Formula & Symmetry & Functional & High-frequency dielectric constant (HSE06) \\
\hline
MgAl$_2$SiN$_4$ & Pmn2$_1$ & HSE06, on the structure from r2SCAN & 4.08 \\
Sr$_2$V$_3$O$_9$ & Cc & HSE06, on the structure from r2SCAN+U & 3.86 \\
tetradymite-type Bi$_2$TeSe$_2$ & - & HSE06, on the structure from r2SCAN+rVV10 & 17.92 \\
HgP$_2$ & P$\bar{3}$m1 & HSE06, on the structure from r2SCAN+D4 & 18.97 \\
spinel CuIn$_5$S$_8$ & - & HSE06, on the structure from r2SCAN+rVV10 & 6.72 \\
ZrSi$_2$O$_6$ & C2/c & HSE06, on the structure from r2SCAN & 2.88 \\
spinel MnFe2O4 & Fd-3m & HSE06, on the structure from r2SCAN+U & 5.33 \\
ZnWN$_2$ & P6$_3$mc & HSE06, on the structure from r2SCANh & 10.91 \\
calcium metagermanate wollastonite & P$\bar{1}$ & HSE06, on the structure from r2SCAN & 2.84 \\
In$_2$SnO$_4$ & Ama2 & HSE06, on the structure from r2SCAN & 4.01 \\
orthorhombic perovskite yttrium scandate & - & HSE06, on the structure from r2SCAN & 4.07 \\
Cu4HfTe4 & P-43m & HSE06, on the structure from r2SCAN+rVV10 & 8.31 \\